DFT results

CH6N2 (#14) by hybrid DFT (HSE06) → computed electronic band gap 5.40 eV
BiGaO3 (#8) by hybrid DFT (HSE06) → computed electronic band gap 3.34 eV
Ba2ZnSn (P21/m) by DFT (r2SCAN) → computed electronic band gap 0.00 eV
SrInPuO6 (P-31c) by DFT (r2SCAN) → computed electronic band gap 1.90 eV
TiPd8Cu2 (C2/m) by DFT (r2SCAN) → computed electronic band gap 0.00 eV
GdHBrCl (#187) by r2SCAN+rVV10 → computed electronic band gap 3.32 eV
EuYbH2I2 (#99) by hybrid DFT (HSE06) → computed electronic band gap 2.21 eV
LuHSe (#187) by hybrid DFT (HSE06) → computed electronic band gap 2.17 eV
Cs3SnCl7 (#127) by r2SCAN+rVV10 → computed electronic band gap 2.86 eV
CaY2SnO6 (#146) by DFT (r2SCAN) → computed electronic band gap 4.26 eV
Co4InAs3 (Imm2) by DFT (r2SCAN) → computed electronic band gap 0.00 eV
AgInO(SeO4) (#15) by hybrid DFT (HSE06) → computed electronic band gap 2.30 eV
SrLaBr5 (#11) by hybrid DFT (HSE06) → computed electronic band gap 4.08 eV
potassium lead chloride (#14) by hybrid DFT (HSE06) → computed electronic band gap 4.59 eV; vs expt.: band gap = 4.79 eV (monoclinic)
Zr2Ti4Zn3N3 (#15) by DFT (r2SCAN) → computed electronic band gap 0.00 eV
BaSr7Ca4 (Cm) by DFT (r2SCAN) → computed electronic band gap 0.00 eV
BaMgBr4 (#88) by hybrid DFT (HSE06) → computed electronic band gap 5.52 eV
SrHf4Te8 (C2/m) by r2SCAN+rVV10 → computed electronic band gap 0.00 eV
La3AsP2 (#139) by r2SCAN+rVV10 → computed electronic band gap 0.00 eV
CuAl2AsSe2 (#119) by hybrid DFT (HSE06) → computed electronic band gap 1.83 eV
Sr2Si2O5(OH)2·H2O (#43) by hybrid DFT (HSE06) → computed electronic band gap 6.80 eV
RhPS4 (#2) by hybrid DFT (HSE06) → computed electronic band gap 2.11 eV
PbCrO3 (Pm-3m) by r2SCAN+U → computed electronic band gap 0.00 eV
Pd2ZnIn2 (#164) by DFT (r2SCAN) → computed electronic band gap 0.00 eV